When niobium at the tungsten position (Nb(W)) (next to 8 W) in Ta4W5 (space group I4/mmm, no. 139) (1 in 15) is calculated with LDA, the near-Fermi-level density of states (DOS, window half-width ≈ 0.4 eV) is 0.718 states/eV per atom.